Simulation summary

compound & case & theory & remark & σ$_{peak}$ of the O K-edge absorption (single peak) [Mb] \\
\hline
amorphous InGaZnO4 of low density (5.24 g/cm³) & O atom (neighbours Ga at 1.82 Å (which has 4 O), Zn at 2.01 Å (4 O), Zn at 2.01 Å (4 O), Zn at 2.09 Å (4 O)), defect-free, quenched sample 4, 1 eV broadening, energy scale calibrated to ZnO's measured peak & LAK with a full core hole on r2SCAN geometries & not checked against measurements; a learned potential made the glass & 1.41 \\